According to PBEsol, Ti_Sc in LiSc2RuO6 (P2_1/c) (on 1 of 8 sublattice sites) (remark: not the ground state) has a total spin moment per cell of 11 Bohr magnetons and a largest local magnetic moment (spin contribution) of 1.521 Bohr magnetons.
At the PBEsol level, Fe_Ga in alpha-gallium oxide (R-3c) (on 1 of 16 sublattice sites) shows a total spin moment per cell of 5 Bohr magnetons and a largest local magnetic moment (spin contribution) of 3.849 Bohr magnetons.
According to r²SCAN+rVV10, V_O^0 (next to 4 Ni and 2 Zn) in Ni4ZnO5 (C2/m) (cell size N_atoms = 30) (remark: not the ground state) has a total spin moment per cell of 22.06 Bohr magnetons and a largest local magnetic moment (spin contribution) of 1.682 Bohr magnetons.
According to HSE06, Co_Cu in Ni2CuIn2 (P-3m1) (on 1 of 6 sublattice sites) (remark: doubtful) has a total spin moment per cell of 2.512 Bohr magnetons.
According to r²SCAN, Ti_Al in Ga3AlP3Sb (Amm2) (on 1 of 4 sublattice sites) has a total spin moment per cell of 1 Bohr magnetons and a largest local magnetic moment (spin contribution) of 0.756 Bohr magnetons.
At the LDA level, Cd_Sc in Y2ScN3 (Cmc2_1) (25% Cd-doped) (remark: doubtful) shows a total spin moment per cell of 0.001 Bohr magnetons and a largest local magnetic moment (spin contribution) of 0.000 Bohr magnetons.
According to r²SCAN, ReSi5N8 (P1) (far pair) has a total spin moment per cell of 2 Bohr magnetons and a largest local magnetic moment (spin contribution) of 0.492 Bohr magnetons.
At the r²SCAN level, Si substituting for As in Al2PAs (P-4m2) (1 in 8) (remark: doubtful) shows a total spin moment per cell of 0.333 Bohr magnetons and a largest local magnetic moment (spin contribution) of 0.062 Bohr magnetons.
According to r²SCAN, Br substituting for O in rutile TiO2 (P42/mnm) (12.5% Br) has a total spin moment per cell of 0.992 Bohr magnetons and a largest local magnetic moment (spin contribution) of 0.312 Bohr magnetons.
According to r²SCAN, Al_As^0 in GaAlAsSb (P3m1) (cell size N_atoms = 36) (remark: doubtful: the moment doesn't fit the electron count, so bands are partly filled on this k-mesh) has a total spin moment per cell of 1.249 Bohr magnetons and a largest local magnetic moment (spin contribution) of 0.080 Bohr magnetons.
According to r²SCAN, Sn_Bi (site 1 of 3) in Bi4Se3O4 (Amm2) (8.33% Sn-doped) (remark: doubtful) has a total spin moment per cell of 0.000 Bohr magnetons and a largest local magnetic moment (spin contribution) of 0.000 Bohr magnetons.
At the revTPSS level, Sn_S^0 (next to 3 Pb and 2 Sn) in Pb3SnS4 (Amm2) (cell size N_atoms = 24) (remark: doubtful: the moment doesn't fit the electron count, so bands are partly filled on this k-mesh) shows a total spin moment per cell of 1.284 Bohr magnetons and a largest local magnetic moment (spin contribution) of 0.281 Bohr magnetons.
At the PBEsol+SOC level, As_Te (6-fold site) in Rb2SnTe5 (Fmmm) (on 1 of 20 sublattice sites) shows a total spin moment per cell of 0.984 Bohr magnetons, a largest local magnetic moment (spin contribution) of 0.211 Bohr magnetons and a maximum on-site orbital magnetic moment (absolute value) of 0.002 Bohr magnetons.
At the PBEsol level, V_Y^0 in YTaN2O (Pmc2_1) (cell size N_atoms = 40) shows a total spin moment per cell of 1 Bohr magnetons and a largest local magnetic moment (spin contribution) of 0.245 Bohr magnetons.
At the r²SCAN+rVV10 level, S_As (next to 3 Al and 1 In) in In2Al2P3As (R3m) (on 1 of 6 sublattice sites) (remark: doubtful) shows a total spin moment per cell of 0.500 Bohr magnetons and a largest local magnetic moment (spin contribution) of 0.044 Bohr magnetons.
According to HISS, Ti_V in VMo2CrN4 (P3m1) (on 1 of 4 sublattice sites) has a total spin moment per cell of 5.417 Bohr magnetons and a largest local magnetic moment (spin contribution) of 2.466 Bohr magnetons.
At the r²SCAN level, Ga_Zn (site 1 of 2) in Zn2In2S5 (R3m) (on 1 of 8 sublattice sites) (remark: doubtful: the moment doesn't fit the electron count, so bands are partly filled on this k-mesh) shows a total spin moment per cell of 0.555 Bohr magnetons and a largest local magnetic moment (spin contribution) of 0.092 Bohr magnetons.
At the LDA level, a neutral Mg vacancy in Mg2ZrO4 (Fd-3m) (28-atom cell) shows a total spin moment per cell of 2 Bohr magnetons and a largest local magnetic moment (spin contribution) of 0.345 Bohr magnetons.
According to r²SCAN, Bi_Se in stannite Ag2CdSnSe4 (on 1 of 20 sublattice sites) (remark: doubtful: the moment doesn't fit the electron count, so bands are partly filled on this k-mesh) has a total spin moment per cell of 0.750 Bohr magnetons and a largest local magnetic moment (spin contribution) of 0.242 Bohr magnetons.
At the PBEsol level, V_Ga^0 in AgGaGeSe4 (I-4) (cell size N_atoms = 56) (remark: doubtful: the moment doesn't fit the electron count, so bands are partly filled on this k-mesh) shows a total spin moment per cell of 0.500 Bohr magnetons and a largest local magnetic moment (spin contribution) of 0.074 Bohr magnetons.
At the r²SCAN level, V_Co^0 in Ac2CoCuO6 (C2/m) (cell size N_atoms = 40) (remark: doubtful) shows a total spin moment per cell of 6.658 Bohr magnetons.
According to r²SCAN+D3(BJ), F_O (site 2 of 3) in AgInSe2O8 (C2/m) (on 1 of 32 sublattice sites) has a total spin moment per cell of 1 Bohr magnetons and a largest local magnetic moment (spin contribution) of 0.385 Bohr magnetons.
According to r²SCAN, Co substituting for Li in LiMgH3 (R-3) (1 in 8) has a total spin moment per cell of 2 Bohr magnetons and a largest local magnetic moment (spin contribution) of 1.732 Bohr magnetons.
At the BEEF-vdW level, Bi_Se in InGa3Te3Se (P3m1) (on 1 of 4 sublattice sites) (remark: doubtful: the moment doesn't fit the electron count, so bands are partly filled on this k-mesh) shows a total spin moment per cell of 0.551 Bohr magnetons and a largest local magnetic moment (spin contribution) of 0.042 Bohr magnetons.
At the LDA level, Sb_Ge in potassium germyl (P2_1/m) (on 1 of 6 sublattice sites) (remark: doubtful: the moment doesn't fit the electron count, so bands are partly filled on this k-mesh) shows a total spin moment per cell of 0.753 Bohr magnetons and a largest local magnetic moment (spin contribution) of 0.240 Bohr magnetons.
At the TASK level, Mn_V in tetragonal scheelite bismuth vanadate (I4_1/a) (on 1 of 4 sublattice sites) shows a total spin moment per cell of 2 Bohr magnetons and a largest local magnetic moment (spin contribution) of 1.978 Bohr magnetons.
At the PBEsol level, Sr_La in lanthanum indate (P6_3/mmc) (on 1 of 6 sublattice sites) shows a total spin moment per cell of 0.992 Bohr magnetons and a largest local magnetic moment (spin contribution) of 0.078 Bohr magnetons.
At the PBEsol level, a neutral Te vacancy in a sheet of Cu2TeCl6 (36-atom cell) shows a total spin moment per cell of 4 Bohr magnetons and a largest local magnetic moment (spin contribution) of 0.366 Bohr magnetons.
According to r²SCAN, N_O (site 1 of 4) in Cu4Ga3AlO8 (P-3m1) (3.12% N-doped) has a total spin moment per cell of 1 Bohr magnetons and a largest local magnetic moment (spin contribution) of 0.174 Bohr magnetons.
At the r²SCAN level, Ru_Ge in inverse Heusler Fe2CoGe (on 1 of 8 sublattice sites) (remark: doubtful) shows a total spin moment per cell of 50.07 Bohr magnetons.
According to r²SCAN+rVV10, Rh_Zr in zirconia (P4_2/nmc) (on 1 of 16 sublattice sites) has a total spin moment per cell of 1 Bohr magnetons and a largest local magnetic moment (spin contribution) of 0.612 Bohr magnetons.
At the r²SCAN+rVV10 level, Ga substituting for Pb in PbZnSe2 (P63mc) (1 in 8) shows a total spin moment per cell of 0.999 Bohr magnetons and a largest local magnetic moment (spin contribution) of 0.281 Bohr magnetons.